Calculated properties

crystal & space group & case & method & remark & result \\
\hline
Au$_{2}$MnMg & Fm$\bar{3}$m & - & PBEsol+SOC & - & DOS within ~0.2 eV of E$_{F}$ 0.448 states/eV per atom; highest spin moment of any atom 3.852 μB; largest magnitude of the atomic orbital moment μ$_{L}$ 0.027 μB \\
Ca$_{2}$BN$_{2}$F (001) & Pnma & t$_{film}$ = 9.9 Å & PET-MAD-S 1.6 (machine-learned potential) & - & specific surface energy 0.9 J m⁻² \\
scheelite SrWO4 & I41/a & Lu substituting for Sr, 25% Lu & LDA & doubtful: the moment doesn't fit the electron count, so bands are partly filled on this k-mesh & net μ$_{spin}$ per cell 0.697 μB; highest spin moment of any atom 0.430 μB \\
HgCd$_{2}$S$_{3}$ (11$\bar{2}$0) & P3m1 & t$_{film}$ = 8.3 Å & PBEsol+D3(BJ) & - & VBM depth below vacuum 5.8 eV \\
NpI$_{3}$ & P6$_{3}$/m & - & PBEsol & not the ground state; doubtful: the gap is so narrow that the bands may be crossed or inverted & calculated bandgap energy 0.1 eV \\
AuLaS$_{2}$ & Pbcm & Zr on the La site (Zr$_\text{La}$), 1-in-8 replacement & r2SCAN & - & ΔE$_{sub}$ 3.2 eV \\
MnLi$_{3}$O$_{4}$ & Pmn2$_{1}$ & - & HSE06 & - & lattice parameter a 6.251 Å; lattice parameter b 5.376 Å; lattice parameter c 4.934 Å \\
Zr2MnZn & P4/mmm & neutral Mn vacancy, 32-atom cell & r2SCAN & - & average outward displacement of the defect's nearest neighbors 0.003 Å; largest host-atom relaxation distance 0.066 Å \\
Ga$_{2}$RbF$_{7}$ & Cmmm & - & DD-r²SCANH & - & calculated bandgap energy 9.5 eV \\
AgAu$_{2}$ & I4/mmm & - & optB86b-vdW & - & calculated bandgap energy 0.0 eV \\
tetragonal TiSrO$_{3}$ & - & F on the O site (F$_\text{O}$) (6-fold site), 1-in-24 replacement & r2SCAN & - & ΔE$_{sub}$ -0.6 eV \\
Y3Ir & Pnma & (010) surface, 9.2 Å film & r2SCAN & - & specific surface energy 1.0 J m⁻² \\